Simulation summary

Q: What does r2SCAN+rVV10 give for the reaction O-H* + HfCp(OMe)3 → O-Hf(OMe)3* + CpH (HfCp(OMe)3 = (cyclopentadienyl)trimethoxohafnium) at a full inhibitor layer of acetic acid (bound by AcOH + OH* → C2H3O2* + H2O; 6.7 per nm²), less one molecule per cell, on amorphous HfO2 with 6.7 OH per nm² (1.19 nm² cell) (remark: not checked against measurements; a surface atom is drawn up, over an unknown barrier; one patch of a glass that a learned potential made)?
A: The E(adsorbed products) − E(separated reactants) is -0.44 eV and the net reaction energy with reactants and products at infinite separation is -0.28 eV.

Q: What does transition-state theory on ωB97M-V//r2SCAN+rVV10 give for the reaction O-H* + Ru(EtCp)2 → O-Ru(EtCp)* + EtCpH (Ru(EtCp)2 = bis(ethylcyclopentadienyl)ruthenium) at a full inhibitor layer of 1,2,4-triazole (bound by triazole + OH* → C2H2N3* + H2O; 3.4 per nm²), less one molecule per cell, on a-SiO2 (4.1 OH/nm²) (1.45 nm² supercell, gas pressure 10 Pa) (remark: not checked against measurements; one patch of a glass that a learned potential made; the slab has a lower form; with estimated vibrations)?
A: The log10(k_des/s⁻¹) of the gaseous product at 250 °C is 9.5.

Q: What does transition-state theory on optB88-vdW//r2SCAN+rVV10 give for the reaction O-H* + Ru(tmm)(CO)3 → O-Ru(CO)3(tmm·H)* (Ru(tmm)(CO)3 = tricarbonyl(trimethylenemethane)ruthenium) at a full inhibitor layer of 3-hexyne (bound by hexyne + H* → C6H11*; 2.7 per nm²), less one molecule per cell, on a-WO3 with 4.1 OH/nm² (W native oxide model) (1.46 nm² supercell, gas pressure 10 Pa) (remark: not checked against measurements; one patch of a glass that a learned potential made; with estimated vibrations)?
A: The Arrhenius activation energy of the surface reaction starting from the adsorbed state at 250 °C is 1.24 eV, the log10 of the rate constant from the adsorbed state in s⁻¹ at 250 °C is 1.0, the log10(k_rev/s⁻¹) at 250 °C is 7.1 and the log₁₀ of the forward reaction rate per surface site (s⁻¹) at 250 °C, back reaction ignored is -4.8.

Q: What does transition-state theory on r2SCAN+rVV10 give for the reaction Ru(C5H5)Et(CO)* + H2 → RuHEt(CO)* + CpH on AlN(0001), with NH2 on three in four of the top Al atoms and NH3 on the rest, carrying the product of RuCpEt(CO)2 → Ru(C5H5)Et(CO)* + CO (1.00 nm² supercell, gas pressure 10 Pa) (remark: not checked against measurements; other bonds change too; the polar slab has an unscreened field; the precursor's own reaction is doubtful; with estimated vibrations)?
A: The lg(r_net / s⁻¹) per site, competing pathways excluded, T = 150 °C is -8.9, the lg(r_net / s⁻¹) per site, competing pathways excluded, T = 250 °C is -6.6, the lg(r_net / s⁻¹) per site, competing pathways excluded, T = 350 °C is -5.1 and the lg(r_net / s⁻¹) per site, competing pathways excluded, T = 450 °C is -3.9.

Q: What does r2SCAN+rVV10 give for (cyclopentadienyl)tris(dimethylamido)hafnium adsorbed on a full inhibitor layer of butyltrihydroxysilane (bound by Si(nBu)(OH)3 → SiC4H11O3* + ½ H2; 5.4 per nm²) on W(110) (clean surface) (1.48 nm² surface unit cell)?
A: The interatomic distance of the closest molecule–inhibitor hydrogen–hydrogen pair is 2.22 Å, the precursor Hf height above the top non-hydrogen atom of the undisturbed layer is 2.8 Å and the net Bader charge on the adsorbed molecule is 0.02 e.

Q: What does transition-state theory on optB88-vdW//r2SCAN+rVV10 give for the reaction MoH(C5H5)2* + H2 → MoH2(C5H5)* + CpH on β-Si3N4(0001) with 6.0 OH and 6.0 NH per nm², carrying the product of O-H* + MoCp2H2 → O-MoH(C5H5)2* + H2 (1.50 nm² supercell, gas pressure 10 Pa) (remark: not checked against measurements; the slab has a lower form; with estimated vibrations)?
A: The lg(r_net / s⁻¹) per site, competing pathways excluded, T = 150 °C is -20.7, the lg(r_net / s⁻¹) per site, competing pathways excluded, T = 250 °C is -16.3, the lg(r_net / s⁻¹) per site, competing pathways excluded, T = 350 °C is -13.3 and the lg(r_net / s⁻¹) per site, competing pathways excluded, T = 450 °C is -11.1.

Q: What does transition-state theory on rev-vdW-DF2//r2SCAN+rVV10 give for the reaction Ir(MeCp)(chd) → C12H14Ir* + H* (by C-H scission; Ir(MeCp)(chd) = (1,3-cyclohexadiene)(methylcyclopentadienyl)iridium) at a full inhibitor layer of aniline (bound by aniline → C6H6N* + ½ H2; 5.4 per nm²) on bare Cu(111) (1.48 nm² cell, gas at 10 Pa) (remark: not checked against measurements; a surface atom is drawn up, over an unknown barrier; from a constrained structure, not a true saddle; with estimated vibrations)?
A: The Arrhenius activation energy of the surface reaction starting from the adsorbed state at 250 °C is 2.67 eV, the log10 of the rate constant from the adsorbed state in s⁻¹ at 250 °C is -12.3 and the log10 of the reaction probability at 250 °C is -27.3.

Task: estimate the r2SCAN+rVV10 result for H2 adsorbed on a full inhibitor layer of 3-hexyne (bound by hexyne → C6H9* + ½ H2; 3.0 per nm²) on Pt(111) (clean surface) (1.67 nm² surface unit cell).
Answer: closest-contact distance r_min from adsorbate H to surface H 2.50 Å and net Bader charge on the adsorbed molecule 0.00 e